Calculated properties

Within rev-vdW-DF2, MoO₂Br₂_ad on the Si termination of tetragonal MoSi₂(112) already bearing Cl adatoms at an areal density of 8.1 nm⁻² (supercell area of 1.24 nm²) (remark: the surface itself rearranges; an adsorbed state may be short-lived; the layer has a lower arrangement that the search missed; may include a further rebuilding of the surface) is found to have a shortest bond from adsorbate O to surface Si of 1.65 Å, a longest Mo-Br bond length within the adsorbate of 2.44 Å and a longest Mo-O bond length within the adsorbate of 1.90 Å.